{"compound": "K2Mg2SbAs", "space_group": "P4mm", "method": "r2SCAN+rVV10", "VB1–VB2 splitting [eV]": 0.00}
{"compound": "La2Ni2Pd5In", "space_group": "P4/mbm", "method": "DFT (r2SCAN)", "ħω_p (intraband, unscreened) [eV]": 2.47, "minimum Drude plasma frequency over polarization directions [eV]": 1.90, "lowest volume plasmon energy Ep [eV]": 11.01, "quasi-static Q_LSPR (−ε1/ε2) at 633 nm": 0.06, "solar absorptance at zero transmittance [%]": 43, "visible transmittance T_vis at a film thickness of 10 nm [%]": 23}
{"compound": "CsYbS2", "space_group": "R-3m", "method": "r2SCAN+rVV10", "average Bader charge of Cs [e]": 0.78, "average Bader charge of Yb [e]": 1.88, "average Bader charge of S [e]": -1.33}
{"compound": "RbPu(AsO4)2", "space_group": "C2/m", "method": "r2SCAN+U", "distance between the nearest arsenic and oxygen atoms [Å]": 1.63, "distance between the nearest plutonium and oxygen atoms [Å]": 2.12, "distance between the nearest rubidium and oxygen atoms [Å]": 3.26}